First-principles data

Crystal  Space group  System  Method  Remark  Result  experiment
Bi4O4Cl3Br  Amm2  2D form, 2-layer-thick film  DFT-HSE06  -  EA 4.59 eV  -
fcc thorium  -  -  DFT-r2SCAN  -  a 5.035 Å; density 12.07 g cm⁻³; average nearest-neighbor distance 3.561 Å; Th–neighbour distance averaged over the 12 closest atoms 3.561 Å  a = 5.07 Å (fcc), density = 11.72 g/cm³ (given as specific gravity)
diiron trioxide(0001) slab  R-3c  d_slab = 6.6 Å  DFT-PBEsol  -  average nearest-neighbor distance 1.832 Å; slab thickness between the outermost nuclei 5.146 Å; shortest interatomic contact 1.797 Å  -
MgZnO2  P3m1  N_O (site 7 of 8), 4.17% N doping  PBE+D3  doubtful: the moment doesn't fit the electron count, so bands are partly filled on this k-mesh  net spin magnetization integrated over the cell 0.840 μB; largest on-site spin moment 0.443 μB  -